Computed values

Formula	Method	Remark	Result
individual V adatom on monolayer graphene	r2SCAN+rVV10	-	distance to the nearest C atom (at the easiest hop's saddle) 2.28 Å; height above the clean surface's outermost atom (at the easiest hop's saddle) 2.14 Å; Bader charge (at the easiest hop's saddle) 0.56 e; magnitude of its Hirshfeld spin moment (at the easiest hop's saddle) 4.03 μB
Hf adatom on bare TaC(100)	r2SCAN+rVV10	-	distance to the nearest C atom (at its lowest site) 2.04 Å; height above the clean surface's outermost atom (at its lowest site) 1.98 Å; Bader charge (at its lowest site) 0.67 e; magnitude of its Hirshfeld spin moment (at its lowest site) 0.74 μB
a single Mn adatom on bare TiC(100)	r2SCAN+rVV10	functionals disagree on its spin	distance to the nearest C atom (at its lowest site) 2.04 Å; height above the clean surface's outermost atom (at its lowest site) 2.14 Å; Bader charge (at its lowest site) 0.51 e; magnitude of its Hirshfeld spin moment (at its lowest site) 5.35 μB